First-principles data

formula  space group  case  method  result  experiment
TiIrRhIn  No. 119  +0.5% biaxial strain in the (001) plane  LDA  mean atomic volume 15 Å^3/atom  -
BaReN₃  No. 63  -  SevenNet-l3i5 (machine-learned potential)  Voigt–Reuss–Hill shear modulus 27.58 GPa; Young's modulus (Voigt–Reuss–Hill average) 73.44 GPa; VRH Poisson's ratio 0.332; longitudinal wave velocity of the polycrystalline aggregate 3.864 km/s; polycrystalline transverse sound velocity 1.940 km/s; Debye temperature derived from elastic moduli 254.1 K  -
Mg₂YCo₂  No. 139  -  AM05  ΔE_f 0.1 eV per atom  -
CoAl₄  No. 139  -  rSCAN  D(E) averaged from about 0.2 eV below to about 0.2 eV above E_F 0.393 states/eV per atom  -
VNbWP₃  No. 146  -  MACE-MPA-0 (machine-learned potential)  mean atomic volume 14 Å^3/atom  -
NbW₃  No. 71  -  r²SCAN  first-shell W bond distance (max.) 2.790 Å  -
Ga₃Al₂BAs₆  No. 156  -0.8% biaxial strain in the (0001) plane  HSE06  out-of-plane strain normal to (0001) 0.351 %  -
Ta₂Nb  No. 139  -  r²SCAN  ρ_0λ within the basal plane 4.237 10⁻¹⁶ Ω m²; ρ × λ parallel to the c axis 5.513 10⁻¹⁶ Ω m²  -
RbKPtH2  R3m  -  HISS  theoretical E_g (direct) 3.343 eV  -
ordered In₀.₂₅Ga₀.₇₅P  No. 25  -  r²SCAN  ΔE_f -0.5 eV per atom  -
TiCuB  No. 63  -0.75% biaxial strain in the (001) plane  HSE06  D(E) averaged from about 0.2 eV below to about 0.2 eV above E_F 0.264 states/eV per atom; energy difference ΔE with respect to the unstrained lattice 1.493 meV per atom; average of the two in-plane principal stresses (tension taken as positive) -2.926 GPa  -
Ta₃Mo  No. 71  -  HSE06  lowest optical-branch frequency at the BZ center (negative for an imaginary mode) 133.7 1/cm  -
Cd2Hg2ZnS5  R3m  +0.75% biaxial strain in the (0001) plane  PBEsol  mean atomic volume 24 Å^3/atom  -
La₂Ti₂O₇  No. 12  -  AM05  theoretical E_g (direct) 4.062 eV  La2Ti2O7 (monoclinic perovskite, P21): band gap = 3.8 eV
AlB₂  No. 191  -1.2% uniaxial strain along [11-20]  SG4  lowest optical-branch frequency at the BZ center (negative for an imaginary mode) 308.5 1/cm  -
TiGaSi  No. 63  -1.2% biaxial strain in the (001) plane  r²SCAN  mean atomic volume 15 Å^3/atom  -